Simulation summary

| formula | symmetry | system | method | result | experimental value |
|---|---|---|---|---|---|
| rhombohedral Al5As3Bi2 | R3m | - | DFT-r2SCAN | calculated smallest direct gap 0.284 eV | - |
| monoclinic ordered In0.25Al0.75Sb | Cm | - | HISS | calculated smallest direct gap 1.929 eV | - |
| cubic TaTlBa2O6 | Fm-3m | uniaxially strained by -0.8% along [001] | DFT-HSE06 | calculated smallest direct gap 4.340 eV; energy relative to the unstrained cell 0.516 meV/atom; uniaxial stress, positive in tension -1.404 GPa | - |
| K2NiF4-type Ca2SiO4 | I4/mmm | - | DFT-r2SCAN | calculated smallest direct gap 5.714 eV | - |
| rhombohedral ordered Sc0.5Al0.5N | R3m | (0001) in-plane biaxial strain of +3%, no out-of-plane cell relaxation | DFT-r2SCAN | calculated smallest direct gap 3.447 eV | - |
| tetragonal GaInCuNaTe4 | I-4 | cell parameters taken from AgCuInGaTe4 | HISS+SOC | calculated smallest direct gap 1.712 eV | - |
| cubic BeTe | F-43m | shear strain of +1.5% between the [110] and [001] directions | DFT-HSE06 | calculated smallest direct gap 4.329 eV; energy relative to the unstrained cell 0.807 meV/atom; shear stress 0.803 GPa | unstrained BeTe (F-43m): smallest direct gap = 4.2 eV |
| chalcopyrite GaAgS2 | - | - | DFT-PBEsol | calculated smallest direct gap 0.931 eV | band gap = 2.73 eV |
| HgBeC4N4S4 | I-4 | - | DFT-HSE06 | calculated smallest direct gap 3.988 eV; hole mass (harmonic mean over directions) 2.797 m_e | - |
| B7N5P2 | I-4m2 | at 20 GPa | DFT (LDA) | calculated smallest direct gap 0.886 eV | - |
| orthorhombic PdF4 | Fdd2 | +2.4% isotropic strain within the (001) plane | DFT-HSE06 | calculated smallest direct gap 2.940 eV | - |
| MgCd2HgS4 | I-42m | +1% biaxial strain in the (001) plane | B3LYP+SOC | calculated smallest direct gap 2.380 eV | - |
| GaAl2Sb3 | P3m1 | at 4 GPa | RS-DDH | calculated smallest direct gap 1.258 eV | - |
| tetragonal Al2InNP2 | I-4m2 | uniaxially strained by -3% along [001] | DFT-HSE06 | calculated smallest direct gap 1.330 eV | - |
| trigonal Al5InAs3Sb3 | P3m1 | -1.5% isotropic strain within the (11-20) plane | DFT-HSE06 | calculated smallest direct gap 1.036 eV; energy relative to the unstrained cell 4.956 meV/atom; mean in-plane stress, positive in tension -1.980 GPa | - |
| orthorhombic SnAl2O5 | Cmcm | cell parameters taken from Al2TiO5 | DFT-PBEsol | calculated smallest direct gap 3.834 eV | - |
| tetragonal ordered Cs1.5Rb0.5Se | P-4m2 | cell parameters taken from Cs3RbTe2 | DFT-r2SCAN | calculated smallest direct gap 1.842 eV | - |
| tetragonal ordered In0.2Al0.8Sb | I-4m2 | - | DFT (LDA) | calculated smallest direct gap 0.989 eV | - |
| Cs2AuAs | Cmcm | +1.5% biaxial strain in the (001) plane | DFT-HSE06 | calculated smallest direct gap 1.601 eV | - |
| AlBN2 | P-4m2 | +1.5% biaxial strain in the (110) plane, other dimensions held | DFT-r2SCAN | calculated smallest direct gap 3.617 eV | - |
| trigonal ordered Cd0.375Hg0.25Zn0.375S | P3m1 | - | EV93 | calculated smallest direct gap 1.231 eV | - |
| RbLaPbF6 | P3 | on the lattice of CsLaPbF6 | DFT-HSE06 | calculated smallest direct gap 6.526 eV | - |
| Pb7S5Se2 | R-3m | - | rMS-RPBEl | calculated smallest direct gap 0.592 eV | - |
| gamma-MgH2 | Pbcn | started as Pbcn | PBE0 | calculated smallest direct gap 5.607 eV | - |